* SiClN(C(CH3)(NCH(CH3)2))(CH(CH3)2)* → SiN(C(CH3)(NCH(CH3)2))(CH(CH3)2)* + Cl* on Ni/Si-terminated NiSi(010) (axes b < a < c): harmonic transition-state theory on optB88-vdW//rev-vdW-DF2 (remark: the same calculation in rev-vdW-DF2 missed its lab check on barriers) log10 of the forward rate constant in s⁻¹ (200 °C) 6.9, log10 of the forward rate constant in s⁻¹ (300 °C) 7.9, log10 of the forward rate constant in s⁻¹ (400 °C) 8.6
* an extra W atom in amorphous TiO2, charge +4, Fermi level at mid-gap, mean over cells' lowest sites: DD-PBE0 on r2SCAN geometries (remark: not checked against measurements; a learned potential made the glass; charge or spin leaves the guest in some cells) solution energy (against a free W atom) -11.76 eV
* pristine GaAs(110), surface Ga atom (bonded to 3 As, and to N of the adsorbate; 0.2 Å below the adsorbate-free surface's top heavy atom) beside intact adsorbed ZrCp(NMe2)3, adsorption density 0.74 nm⁻²: HSE06 ΔSCF on r2SCAN+rVV10 geometries (remark: its lab check passed, but had no case like this) core-level Ga 2p3/2 binding-energy shift (relative to the substrate's own line) -0.18 eV
* (CH3)3CNH2* → CH3C(CH2)(CH3)NH2* + H* on Ru(0001) already carrying 7.9 × 10¹⁴ CO/cm², 1.02 nm² surface supercell: harmonic transition-state theory on r2SCAN+rVV10//rev-vdW-DF2 (remark: the same calculation in rev-vdW-DF2 missed its lab check on clean surfaces' barriers; any barrier to entering the layer is left out; may be too fast, as any rise to the separated fragments isn't counted) log10 of the reaction probability per collision from the gas (300 °C, if the layer doesn't block it) 0.0
* distorted form of the adsorbate-free c-TaN(100) surface, surface N atom (bonded to 5 Ta, and to Si of the adsorbate; 0.1 Å above the adsorbate-free surface's top heavy atom) beside intact adsorbed Si(OEt)4, adsorption density 0.65 nm⁻²: RPBE ΔSCF on r2SCAN+rVV10 geometries (remark: its lab check passed, but had no case like this; the thin slab distorts; the surface is metastable, as it has a lower form; the slab is probably too thin, so it may be 0.4 eV off) core-level N 1s binding energy (from the Fermi level, calibrated to one measured line) 398.23 eV, core-level N 1s binding-energy shift (relative to the substrate's own line) -0.22 eV
* reaction AlH(CH3)2* → AlH(CH3)* + CH3* on Al-terminated RuAl(100) precovered with 1.9 dmbd per nm², 1.61 nm² cell, dmbd: 2,3-dimethylbutadiene: harmonic transition-state theory on RPBE//rev-vdW-DF2 (remark: the program warned about an electronic state) log10 of the backward rate constant in s⁻¹ (300 °C, per site at unit coverages) 3.2
* gas-phase reaction Hf(CH3O)3Cp + SiH(OSiH3)3 → Hf(Si(OSiH3)3)(CH3O)3 + CpH, second reactant: a molecular model of a hydride; surface modeled: silica: ωB97X-D3(BJ) (remark: another of the model's groups binds in the highest saddle, which may lie too low) activation entropy at 298 K and 1 bar (from separated reactants, singlet path) -221.5 J/(mol K), zero-point contribution to the activation enthalpy (from separated reactants, singlet path) 7.0 kJ/mol
* bare (-111) surface of monoclinic HfO2, Cl atom (bonded to Mo, and to Hf of the surface; Cl-Mo 2.60 Å, Cl-surface Hf 2.65 Å) of intact adsorbed MoOCl4, adsorption density 0.76 nm⁻²: r2SCAN ΔSCF on r2SCAN+rVV10 geometries (remark: its lab check passed, but had no case like this) core-level Cl 2p3/2 binding energy (from the vacuum level of the adsorbate-free surface, calibrated to one measured line) 203.76 eV
* bare (-111) surface of monoclinic ZrO2, C atom (bonded to 3 H and N; C-N 1.45 Å) of intact adsorbed Ti(NMe2)4, adsorption density 0.75 nm⁻²: HSE06 ΔSCF on r2SCAN+rVV10 geometries (remark: its lab check passed, but had no case like this) core-level C 1s binding energy (from the vacuum level of the adsorbate-free surface, calibrated to one measured line) 290.70 eV
* corundum (alumina), fluorine substitutional on oxygen adjacent to a carbon substitutional on aluminum, charge +1, spin 1/2, about C1 symmetry, nucleus: Al with 6 O at 1.77 to 2.15 Å, 3.12 Å from the atom with the most spin: DD-PBE0 on HSE06 geometries (remark: the isotropic part lacks core polarization) isotropic ²⁷Al hyperfine coupling a 13.9 MHz, axial ²⁷Al hyperfine coupling b (A∥ = a + 2b) 1.41 MHz
* rutile SnO2 in P42/mnm, Au on Sn's site, charge 0, spin 1/2, about C2h symmetry, nucleus: Au with 6 O at 2.01 to 2.20 Å, part of the defect and with the most spin: DD-PBE0 on HSE06 geometries net spin on the atom (in its Voronoi cell) 0.418 electrons
* 4H-silicon carbide, magnesium substitutional on silicon adjacent to an aluminum substitutional on silicon, 4H polytype, charge 0, spin 3/2, on the hexagonal site of Si and the quasi-cubic site of Si, about Cs symmetry, nucleus: Al with 4 C at 1.96 to 1.99 Å, part of the defect, 1.96 Å from the atom with the most spin: DD-PBE0 on HSE06 geometries quadrupole coupling eQVzz/h of ²⁷Al 4.55 MHz, net spin on the atom (in its Voronoi cell) 0.012 electrons
* gaseous PMe2(NiPr2), name: (diisopropylamino)dimethylphosphine: binary-encounter-Bethe (BEB) theory on G0W0 levels//ωB97X-D3(BJ) (remark: not checked against measurements) total electron-impact ionization cross section at 10 eV 0.730 Å², total electron-impact ionization cross section at 12 eV 1.63 Å², total electron-impact ionization cross section at 15 eV 4.65 Å², total electron-impact ionization cross section at 20 eV 11.7 Å², total electron-impact ionization cross section at 30 eV 21.7 Å², total electron-impact ionization cross section at 50 eV 29.5 Å²
* Sc diffusion along the coincidence interface of Rh(111) with Ti-terminated TiN(111), matched at 16:13 surface cells, rotated by 13.9°, TiN strained by -0.4% and -0.4%: r2SCAN (remark: this method missed its lab check; an idealized interface) energy of the substitutional Sc above the most stable state of Sc there 0.00 eV
* bilayer of H-MoSTe (S-Mo-Te from the bottom) midway between AbA BaB and AbA CbC stacking, stacking listed bottom to top, anions in uppercase: HSE06-D3(BJ) on r2SCAN+rVV10 geometries (remark: not checked against measurements; rough, as the gap is nearly or fully closed) electrostatic potential step (vacuum above minus below) 2980.6 mV
* a-In-Zn-O (cation ratio In:Zn = 5:1), O atom (bonded to 3 In; 3.66 Å from the defect) at an O vacancy holding two H (charge +2; as one H on metal and a hydroxyl; the missing O was bonded to 3 In; nearest metals In at 2.0 Å, In at 2.1 Å, In at 2.3 Å, Zn at 3.4 Å and In at 3.6 Å): HSE06 on r2SCAN geometries (remark: such values missed their lab check; a learned potential made the glass) quadrupole coupling C_Q of ¹⁷O 5.11 MHz
* shorted metal-ferroelectric-metal structure of Pca2_1 Hf0.5Zr0.5O2(001) with Ti-terminated TiN(111) as top and bottom electrodes, 8 cation planes thick, ordered alloy, rock-salt TiN strained to fit the film, single domain, polarization counted from cubic fluorite, with Si in place of all the outermost cations at its top interface, at the bottom electrode: PBEsol with a finer k-mesh on r2SCAN+rVV10 geometries (remark: the same calculation in r2SCAN+rVV10 missed its lab check; an interface reacted; includes any change in the interface's bonding) change in the electron barrier on polarization switching (pointing away from the electrode minus toward it) 0.46 eV
* F on O's site in amorphous Ga-Zn oxide (Ga:Zn = 1:5), at an O site originally bonded to Ga at 1.82 Å, Zn at 1.94 Å, Zn at 2.07 Å, Zn at 2.11 Å: HSE06 (relaxed in HSE06) (remark: a learned potential made the glass; not checked against measurements; one site in one model) Fermi level, counted upwards from the conduction band minimum, at which the ion takes two electrons and parts into a neutral O vacancy and a distant ion (charge +1) 0.30 eV
* titanium aluminum nitride (Ti2AlN) in P63/mmc, No. 194, Cl_i diffusion, along the fastest diffusion direction, in the (001) plane: r2SCAN + harmonic transition-state theory (remark: not checked against measurements; one saddle of the network is mostly a move of host atoms, with an assumed prefactor; most of the impurity would be trapped at vacancies, so a measured diffusivity would be lower) log10 of the diffusivity in m²/s (100 °C) -26.3, log10 of the diffusivity in m²/s (400 °C) -17.3, log10 of the diffusivity in m²/s (800 °C) -13.1, activation energy of diffusion (Arrhenius slope at 400 °C) 1.49 eV, log10 of the diffusion prefactor D0 in m²/s (400 °C) -6.2
* AsH3 on the (111) face of fluorinated bixbyite Y2O3 with 3.1 bridging F/nm², adsorbed without dissociation, 0.52/nm²: rev-vdW-DF2//r2SCAN+rVV10 (remark: not checked against measurements) adsorption energy (negative if bound) -0.44 eV
* isolated Mn adatom on strained Cu(111) (in-plane ε_xx = ε_yy = −1.5%): transition-state theory on RPBE with r2SCAN+rVV10's prefactor (remark: not checked against measurements; only a scale, as the barrier is under 3 kT) rate per path of hopping in the easiest direction (25 °C) 6.3e+11 s⁻¹, rate per path of hopping in the easiest direction (100 °C) 7.6e+11 s⁻¹, rate per path of hopping in the easiest direction (250 °C) 9.4e+11 s⁻¹, rate per path of hopping in the easiest direction (400 °C) 1.1e+12 s⁻¹
* the gas-phase protolysis RuF5 + HI → RuF4I + HF: transition-state theory with Eckart tunneling on r2SCAN-D4//ωB97X-D3(BJ) (remark: the same calculation in ωB97M-V missed its lab check on rates; in ωB97M-V at 300 °C it's limited by collisions, so only an upper bound; overstated, as the saddle lies below the reactants) log10 of the rate constant in cm³ molecule⁻¹ s⁻¹ (100 °C, high-pressure limit) -9.6, log10 of the rate constant in cm³ molecule⁻¹ s⁻¹ (200 °C, high-pressure limit) -9.5, log10 of the rate constant in cm³ molecule⁻¹ s⁻¹ (300 °C, high-pressure limit) -9.5, log10 of the rate constant in cm³ molecule⁻¹ s⁻¹ (400 °C, high-pressure limit) -9.5
* amorphous In-Ga-Zn oxide (In:Ga:Zn = 1:4:1), Ga atom (neighbours O at 1.83, 1.85, 1.87 and 1.91 Å; nearest metal Ga at 3.19 Å; 2.42 Å from the defect) at interstitial H (charge +1; as a hydroxyl; nearest metals Ga at 2.3 Å, Zn at 2.3 Å, Ga at 2.4 Å, Ga at 2.5 Å and In at 2.8 Å): LAK on r2SCAN geometries (remark: such values missed their lab check; a learned potential made the glass) quadrupole coupling C_Q of ⁷¹Ga 19.7 MHz, field-gradient asymmetry η 0.55
* polar orthorhombic (Pca21) Hf0.5Zr0.5O2 with Y on 3.12% of the cation sites and F on 1.56% of the anion sites, stress-free, one quasi-random Zr16Hf15YO63F cell, single domain, axis 1 the long one and 3 along the polarization as counted from fluorite: HSE06 (remark: not checked against measurements) piezoelectric constant e33 -1.31 C/m², piezoelectric constant e31 -1.88 C/m², piezoelectric constant e32 -1.56 C/m², piezoelectric constant e15 -0.31 C/m², piezoelectric constant e24 0.58 C/m²
* α-cristobalite SiO2(101) with 4.9 single silanols per nm², reaction Ge-O-H* + SiMe3(NMe2) → Ge-O-SiMe3* + HNMe2 (next cycle's ligand exchange; following O-H* + GeCl4 → O-GeCl3* + HCl and then O-GeCl3* + H2O → O-GeCl2(OH)* + HCl and then O-GeCl2(OH)* + H2O → O-GeCl(OH)2* + HCl and then O-GeCl(OH)2* + H2O → O-Ge(OH)3* + HCl; the grafted Ge is bonded to one O of the surface), 1.63 nm² cell: r2SCAN+rVV10 (remark: so low a frequency is only rough) lower bound on the transition state's imaginary frequency 80 cm-1
* the reaction ZrCpCl3(g) + 99/16 [Al(CH3)2Cl]2(g) → ZrAl3(s) + 17/4 Al(CH3)2Cp(g) + 41/8 AlCl3(g) + 65/4 H2(g): optB88-vdW//rev-vdW-DF2 (remark: this method missed its lab check, putting depositions too far uphill) electronic reaction energy 19.26 eV, reaction free energy with each gas at 1 bar (200 °C) 6.42 eV, reaction free energy with each gas at 1 bar (300 °C) 4.36 eV, reaction free energy with each gas at 1 bar (400 °C) 2.28 eV
* amorphous InGaZnO4 with a surface OH density of 6.9 nm⁻², band of the Hf-Cl stretch of Cl bonded to Hf (the lower in wavenumber of 2 such; one mode per cell) at the reacting site before the step O-H* + O-HfCl3* → (O)2HfCl2* + HCl (earlier: HfCl4 binds at O-H and loses Cl as HCl), 1.2 nm² supercell: PBEsol (remark: one small patch, and a learned potential made the glass) mean length of the stretching bonds 2.425 Å
* gas-phase ion-pair formation e⁻ + Hf(NMe2)3(SMe) → Hf(NMe2)2(SMe)⁺ + NMe2⁻ + e⁻: ωB97M-V//ωB97X-D3(BJ) (remark: not checked against measurements) thermochemical threshold energy at 0 K 9.34 eV
* ditantalum silicide in I4/mcm, No. 140, free-standing 0.84 nm diameter [110] nanowire, 30 atoms/cell, cell formula Ta20Si10: RPBE on rescaled r2SCAN geometries (remark: not checked against measurements; partly reconstructed from the ideal cut) excess energy over the bulk crystal (0 K) 1.226 eV/atom, excess energy per nominal surface area (0 K) 2.52 J/m²
* a-InGaZnO (In:Ga:Zn = 2:3:1), Zn atom (bonded to 4 O; 3.82 Å from the defect) at an O vacancy (charge +2; the missing O was bonded to 2 In and 2 Ga; nearest metals Ga at 2.4 Å, In at 2.5 Å, Ga at 2.6 Å, In at 2.9 Å and In at 3.6 Å): LAK on r2SCAN geometries (remark: such values missed their lab check; a learned potential made the glass) quadrupole coupling C_Q of ⁶⁷Zn 14.0 MHz
* Si4O5N2 on Si(001), Si atom (bonded to 2 O at 1.66 to 1.75 Å, 1 N at 1.72 Å and 1 Si at 2.58 Å; 1.8 Å from the defect's centre; 1.3 Å into the amorphous Si4O5N2 from the interface) at an N vacancy (charge +1; 0.4 Å into the amorphous Si4O5N2 from the interface) in a stack: r2SCAN ΔSCF on HSE06 geometries (remark: atoms' shifts narrowly missed their lab check; one small model of the interface; atoms move off their sites; the frozen core made Si's shifts 12% too large in test molecules) core-level Si 2p binding-energy shift (relative to the same atom without the defect) 0.49 eV
* a-In-Ga-O (cation ratio In:Ga = 1:1), In atom (bonded to 5 O at 2.12 to 2.22 Å), undefected host, quenched structure no. 5: r2SCAN with semicore states (remark: such values missed their lab check, which had only other elements; a learned potential made the glass) quadrupole coupling C_Q of ¹¹⁵In 234 MHz